[ωB97M-V/SMD//B3LYP-D4 with no outer waters] aqueous-phase [Co(C₃H₄N₂)₂(H₂O)₄]2+, octahedral, quartet, ligand bound by 2 ring N, protonated at ring N ×2; ligand, in any protonation state: pyrazole: q_IAO(Co) = 1.40 e, mean intrinsic atomic orbital charge per pyrazole ligand = 0.12 e, IAO group charge averaged over the water ligands = 0.09 e, maximum hydrogen IAO charge = 0.434 e, spin population ρs(Co) = 2.78
[ωB97M-V/SMD//B3LYP-D4 with no outer waters] aqueous [CoCl3(OH)]²⁻, tetrahedral, quartet: q_IAO(Co) = 1.25 e, average Cl ligand charge (IAO) = -0.82 e, partial charge on the hydroxide ligand from intrinsic atomic orbital analysis = -0.80 e, maximum hydrogen IAO charge = 0.365 e, spin population ρs(Co) = 2.73
[ωB97M-V/SMD//B3LYP-D4 with no outer waters] [CoF₂(H₂O)₄] dissolved in water, S = 3/2 state in an octahedral environment: q_IAO(Co) = 1.44 e, average F ligand charge (IAO) = -0.85 e, IAO group charge averaged over the water ligands = 0.07 e, maximum hydrogen IAO charge = 0.426 e, spin population ρs(Co) = 2.80
[ωB97M-V/SMD//B3LYP-D4 with no outer waters] aqueous [Co(NH3)5(H2O)]³⁺, octahedral, singlet: q_IAO(Co) = 1.34 e, avg. IAO charge per bound NH3 = 0.30 e, OH2 ligand group charge from intrinsic atomic orbital analysis = 0.18 e, maximum hydrogen IAO charge = 0.448 e
[ωB97M-V/SMD//B3LYP-D4 with no outer waters] aqueous [CoCl2(H2O)4]⁺, octahedral, singlet (remark: a closed shell was kept, though an open one is lower): q_IAO(Co) = 1.36 e, average Cl ligand charge (IAO) = -0.59 e, IAO group charge averaged over the water ligands = 0.21 e, maximum hydrogen IAO charge = 0.449 e
[ωB97M-V/SMD//B3LYP-D4 with no outer waters] aqueous [Co(OH)3(H2O)]⁻, distorted tetrahedral, quartet: q_IAO(Co) = 1.34 e, mean IAO fragment charge per hydroxido ligand = -0.80 e, OH2 ligand group charge from intrinsic atomic orbital analysis = 0.07 e, maximum hydrogen IAO charge = 0.429 e, spin population ρs(Co) = 2.73
[ωB97M-V/SMD//B3LYP-D4 with no outer waters] [Co(C₄H₄O₅)(H₂O)₃] dissolved in water, octahedral, quartet, ligand bound by 1 alcohol OH and 2 carboxyl O, protonated at coordinated alcohol O; ligand, in any protonation state: L-malate: q_IAO(Co) = 1.41 e, intrinsic atomic orbital charge on the L-malate ligand = -1.66 e, IAO group charge averaged over the water ligands = 0.08 e, maximum hydrogen IAO charge = 0.435 e, spin population ρs(Co) = 2.78
[ωB97M-V/SMD//B3LYP-D4 with no outer waters] aqueous-phase [Co(HSO₄)(H₂O)₅]+, octahedral, quartet, ligand bound by 1 sulfuryl O, protonated at sulfuryl O; ligand, in any protonation state: sulfate: q_IAO(Co) = 1.44 e, intrinsic atomic orbital charge on the hydrogen sulfate ligand = -0.9 e, IAO group charge averaged over the water ligands = 0.09 e, maximum hydrogen IAO charge = 0.442 e, spin population ρs(Co) = 2.80